Simulation summary

rVV10 predicts that CdI2-type SiS2 has an a-axis length of 3.326 angstrom and a unit-cell parameter c of 5.841 angstrom.
HSE predicts that a silver-on-zirconium substitution in ZrO2 in P42/nmc (1 of 8 replaced) has a unit-cell parameter c of 5.244 angstrom, a ⟨d_NN⟩ (dopant site, 4-fold coordination) of 2.057 angstrom and a volumetric strain based on volume per atom of 1.726 %.
r²SCAN gives D019 Fe3Ga a DOS within ~0.2 eV of E_F of 0.506 states/eV per atom, a spin polarization near the Fermi level of -34.17 % and a maximum local spin moment of 2.472 μB. In the lab, Fe3Ga (Fm-3m) shows an ordered moment of 1.5 μB (for Fe, 298 K, site A).
r²SCAN+rVV10 predicts that a neutral native nitrogen interstitial in Hf2ZrCr2N5 in R-3m (40-site supercell) has a DOS within ~0.4 eV of E_F of 0.228 states/eV per atom, a spin polarization near the Fermi level of -11.99 %, a net magnetic moment of the simulation cell (spin only) of 21.57 μB and a maximum local spin moment of 2.506 μB.
LDA predicts that CsCuCdSeS in C2/m (remark: doubtful: the cell and its end members may not have kept one structure) has a mixing enthalpy with respect to Cmme CsCuCdSe2 and Cmme CsCuCdS2 of 3.929 meV atom⁻¹.
rVV10 predicts that a neutral interstitial fluorine atom in V2Te9 in C2/c (44-atom cell, chemical potentials of the pure elements) has a formation energy of -2.55 eV.
PBEsol+D3(BJ) predicts that InAlPSb(11-20) in P3m1 (thickness t = 4.2 Å) has an electron affinity of 3.58 eV.
HSE12s gives Co3Ni(100) in Pmmn (thickness t = 4.0 Å) (remark: doubtful: the cells may be in different spin or electronic states, so their differences needn't come from the stated change) a DOS within ~0.2 eV of E_F of 0.274 states/eV per atom, a spin polarization near the Fermi level of 2.42 % and a maximum local spin moment of 2.296 μB.